Crystal, Space group, Case, Method, Remark, Isotropic ¹¹⁹Sn hyperfine coupling constant A_iso [MHz], Anisotropic ¹¹⁹Sn hyperfine coupling constant b (A∥ = a + 2b) [MHz]
rutile SnO2, P42/mnm, "F on O's site next to Ga on Sn's site, charge +1, spin 1/2, about Cs symmetry, nucleus: Sn with 6 O at 2.05 to 2.10 Å, 4.71 Å from the atom with the most spin, mean of 2 alike", r2SCAN on HSE06 geometries, the isotropic part lacks core polarization, 36.4, -0.93